First-principles data

We ran r2SCAN on orthorhombic HfZrAu2Al2 (Amm2) (remark: doubtful: the cell and its end members may not have kept one structure) and found that its energy of mixing from ZrAuAl and HfAuAl in the P-6m2 structure is -14.13 meV/atom. We ran SOGGA on monoclinic Hf5Te (C2/m) and found that its calculated band gap is 0.00 eV.